Within PBEsol ΔSCF on r²SCAN+rVV10 geometries, a Zr atom (in C5H6OZr; bonded to O and 5 C, and to 3 O of the surface) of the adsorbed product of the step (O)2Zr(C5H5)(NMe2)* + H2O → (O)2Zr(C5H5)(OH)* + HNMe2 (earlier: ZrCp(NMe2)3 binds at O-H and loses NMe2 as HNMe2, then the grafted group loses NMe2 as HNMe2 to another O-H) on OH-terminated m-ZrO2(-111) (4.5 bridging OH nm⁻²) (coverage 0.75 × 10¹⁴ cm⁻²) (remark: its lab check passed, but had no case like this; the product may have lower forms; less sure for a transition metal in a compound) is found to have a ΔEB(Zr 3d5/2) relative to the substrate line of -0.20 eV.